Computed values

monoclinic TiAg$_{5}$Hg in #11; r2SCAN meta-GGA; E$_{form}$: 0.03 eV atom⁻¹
monoclinic VP$_{2}$O$_{6}$ in #15; r²SCAN+U; theoretical bandgap: 2.97 eV
tetragonal BaTiP$_{2}$ in #129; r2SCAN meta-GGA; calculated density: 4.00 g/cm3; formation energy with respect to competing phases: 23 meV/atom; E$_{coh}$: 4.63 eV atom⁻¹; electronic DOS g(E$_{F}$): 0.07 per eV per atom
hexagonal NaZnAl$_{2}$N$_{3}$ in #194; r2SCAN meta-GGA; calculated density: 3.83 g/cm3; formation energy with respect to competing phases: 101 meV/atom; E$_{coh}$: 4.33 eV atom⁻¹
tetragonal FeF$_{3}$ in #140; r²SCAN+U; E$_{form}$: -2.63 eV atom⁻¹ [observed: FeF3 (trigonal, R-3c): formation enthalpy = -1042 kJ/mol]
triclinic Cu$_{2}$Hf$_{2}$O$_{5}$ in #2; r2SCAN meta-GGA; E$_{form}$: -2.54 eV atom⁻¹
MnFe2IrO6 in Ibca; HSE06 hybrid DFT; theoretical bandgap: 1.77 eV
monoclinic RbSmGaH$_{7}$ in #4; r2SCAN meta-GGA (remark: 4f moments left out); net magnetic moment μ: 0.00 μB per atom
triclinic LuFe$_{2}$CrO$_{6}$ in #1; r²SCAN+U; shear modulus G: 91 GPa; elastic modulus (E): 238 GPa
monoclinic Li$_{9}$Fe$_{6}$V(PO$_{4}$)$_{8}$ in #6; r²SCAN+U (remark: the magnetic order is undecided); net magnetic moment μ: 0.04 μB per atom
trigonal Ru$_{3}$H in #164; r2SCAN meta-GGA; volume: 10.7 Å^3/atom
monoclinic Ba$_{3}$Nb$_{2}$O$_{8}$ in #15; HSE06 hybrid DFT; theoretical smallest valence-to-conduction band separation at the same k-point: 6.20 eV